{"formula": "EuF2", "sg": "Fm-3m", "xc": "PBE", "remark": "the same as without the splitting, since it is a metal in PBE", "highest Γ-point phonon frequency including LO-TO splitting [cm⁻¹]": 266, "measured": "zone-centre LO phonon 347 cm⁻¹ (fluorite, 298 K)"}
{"formula": "terbium manganite (TbMnO3)", "sg": "Pnma", "xc": "r²SCAN+rVV10", "remark": "with HSE06's ε∞", "highest Γ-point phonon frequency including LO-TO splitting [cm⁻¹]": 740}
{"formula": "URu2Si2", "sg": "I4/mmm", "xc": "PBEsol", "remark": "the same as without the splitting, since it is a metal in PBEsol", "highest Γ-point phonon frequency including LO-TO splitting [cm⁻¹]": 465}
{"formula": "Co3O4", "sg": "Fd-3m", "xc": "BLYP", "highest Γ-point phonon frequency including LO-TO splitting [cm⁻¹]": 605}